Q: What does DFT-LDA give for the scandium indium gallium nitride ScIn3GaN5 (R3m)?
A: The effective mass of electrons is 0.10 m_e.

Task: estimate the r2SCAN meta-GGA result for B4As3P (P-43m).
Answer: effective mass of electrons 0.30 m_e

Q: What does rVV10 give for LiYI4 (C2/m) (remark: doubtful)?
A: The effective mass of electrons is 0.80 m_e.

Task: estimate the DFT-LDA result for the rubidium potassium platinum hydride RbKPtH2 (R3m).
Answer: effective mass of electrons 0.65 m_e